Computed values

We ran ωB97M-V/SMD//B3LYP-D4 on the breaking of the Ta-O bond in a cluster model of Ta₂O₅, TaO(OH)₂-OTaO(OH)₂, on reaction with H₃PO₄ in the aqueous phase (explicit solvation by 3 further H2O, 1 mol dm⁻³ etchant, mechanism in which the metal first coordinates the new ligand) (remark: this method missed its lab check; includes the metal's uptake of water; the metal may hold too few waters; forms with a further bridge, which can be much lower, were left out) and found that its electronic complexation energy (reactant complex minus separated reactants) is -165.4 kJ/mol, its electronic energy of the first transition state (Ta-O bond formation) relative to the separated reactants is -142.1 kJ/mol, its electronic energy of INT1 (scissile bond intact, new group other than water bound to the metal) relative to the isolated reactants is -194.5 kJ/mol, its E_el(TS2, 2 H transfers) − E_el(separated reactants) is -143.7 kJ/mol, its relative electronic energy of intermediate 2 with the bond uncleaved and a new ligand other than water at the metal center (separated reactants = 0) is -186.9 kJ/mol and its electronic energy of the third transition state (Ta–O bond breaking) with respect to the separated reactants is -157.3 kJ/mol. We ran DFT (PBEsol) on Al_3 on α-cristobalite SiO₂(101) with 4.9 F/nm² (most stable structure located, not reacted with the substrate) (remark: the same calculation in r2SCAN+rVV10 missed its lab check; rests on an intact structure that is metastable against reacting with the surface) and found that its E_b = [n E_adatom/slab − E_cluster/slab − (n − 1) E_slab]/n is 1.37 eV, its reaction energy for cluster(N) → cluster(N−1) + isolated adatom, all adsorbed is 2.56 eV, its energy per atom relative to the bulk metal is 2.27 eV and its E_b = (E_slab + n E_atom − E_cluster/slab)/n is 1.53 eV. When an O atom (neighbours Ga at 1.86 Å (which has 3 O), In at 2.09 Å (6 O), In at 2.29 Å (5 O), In at 2.37 Å (6 O); 2.78 Å from the defect) at an O vacancy (charge +1; the missing O was bonded to 1 In and 2 Ga; nearest metals Ga at 1.8 Å, Ga at 2.1 Å, In at 2.3 Å, In at 3.1 Å and In at 3.5 Å) in amorphous In-Ga oxide (In:Ga = 2:1) is calculated with r2SCAN meta-GGA (remark: a learned potential made the glass; it may ionize in a larger cell; this form is never the stable one in HSE06), the s-orbital spin population in the atom's PAW sphere is 0.005 electrons and the p-projected spin density integrated over the atomic PAW sphere is 0.055 electrons. We ran harmonic transition-state theory on RPBE//rev-vdW-DF2 on the splitting of a C6 chain into CCCC and C2 (all adsorbed) on the silicon-terminated (111) face of NiSi₂ (chain-C6: a chain of bare carbon atoms) (remark: the surface itself rearranges) and found that its decadic logarithm of the forward rate coefficient in s⁻¹ at 200 °C is -4.5, its decadic logarithm of the forward rate coefficient in s⁻¹ at 300 °C is -1.2, its decadic logarithm of the forward rate coefficient in s⁻¹ at 400 °C is 1.1 and its log10 of the reverse rate constant in s⁻¹ at 300 °C, per site at unit coverages is 6.0. We ran r2SCAN ΔSCF on r2SCAN+rVV10 geometries on an O atom (bonded to 2 Si of the surface; one of 2 alike) of reacted O2 (split into 2 × O (on Si)) on clean NiSi(010) surface (indexed in Pnma with b as the shortest axis) (surface coverage 0.89 nm⁻²) (remark: its lab check passed, but had no case like this; the thin slab distorts; the surface is metastable, as it has a lower form; other products may be lower) and found that its O 1s BE (vs. E_F, one-point calibration to experiment) is 530.40 eV. We ran r2SCAN ΔSCF on HSE06 geometries on a Si atom (bonded to 4 O at 1.61 to 1.63 Å; bonded to the added O; 1.6 Å into the amorphous SiO2 from the interface) at an N dangling bond (backed by two Si) with O in place of the N (charge 0; 1.9 Å into the amorphous SiO2 from the interface) in a stack of nitrided SiO2 on Si(001) (remark: atoms' shifts narrowly missed their lab check; one small model of the interface; the frozen core made Si's shifts 12% too large in test molecules) and found that its E_B(Si 2p, with defect) − E_B(Si 2p, same atom without defect) is 0.43 eV. When the reaction C2H5O* → C2H5* + O* at a full inhibitor layer of ethanol (bound by EtOH → C2H5O* + ½ H2; 5.7 per nm²) on bare Ru(0001) surface (in-plane cell area 1.57 nm²) is calculated with optB88-vdW//r2SCAN+rVV10 (remark: r2SCAN+rVV10 missed its lab check on layers' densities and losses; the products may lie far above their lowest places; the reference surface relaxed to a lower form), the energy of reaction to the adsorbed products is 0.39 eV. When the point defect W_Ti in Ti (P6₃/mmc) is calculated with r2SCAN meta-GGA, the atomic magnetic moment of tungsten is 0.0 μB, the relaxation volume ΔV_rel is -2.4 Å^3 and the minimum W-Ti distance is 2.84 angstrom. We ran a mean-field microkinetic model on r2SCAN+rVV10//rev-vdW-DF2 (worse than guessing on published processes) on thermal ALD of CoAl on Al/Co-terminated CoAl(110) using Co(CO)₃(NO) and then Al(CH₃)₃ (doses: 10 Pa for 2 s then 100 Pa for 10 s, with 5 s purges) (remark: this model missed its lab check; growth from the precursor alone may be false; the model has no sink for the precursor's carbon, so any that stays limits growth; saturation is unsure, as dense layers rebuild the surface; the slab's lower magnetic state isn't used; self-limited growth, off the film's composition, with solid C favoured) and found that its net Al GPC at 300 °C is 0.35 atoms/nm² and its net Co GPC at 300 °C is 0.64 atoms/nm². When t-phase Hf₀.₅Zr₀.₅O₂ (space group P42/nmc) with 12.5 cation% Ga and 12.5 cation% Ta (no applied stress, one SQS realization with cell contents Hf₁₂Zr₁₂Ga₄Ta₄O₆₄) is calculated with r2SCAN+rVV10, the average effective coordination number of Ga is 4.5, the average length of bonds to Ga is 1.916 angstrom, the average effective coordination number of Hf is 6.4, the average length of bonds to Hf is 2.119 angstrom, the average effective coordination number of Zr is 6.2 and the average length of bonds to Zr is 2.127 angstrom. We ran ωB97X-D3(BJ) on gaseous GaMe(OSiH3)⁺ (singlet, cation of: methyl(siloxo)gallium) and found that its ZPVE is 1.802 eV. When the dissociative attachment process e + ZrF₂(OH) → F⁻ + ZrF(OH) in the gas phase is calculated with r2SCAN-D4//ωB97X-D3(BJ) (remark: not checked against measurements; a ground state's spin is unsure), the thermochemical threshold at 0 K is 3.64 eV.